Calculated properties

We ran r2SCAN on Mo4Pt3Ag (No. 35) and found that its lattice constant a is 5.468 Å, its unit-cell parameter b is 9.012 Å and its lattice constant c is 4.977 Å.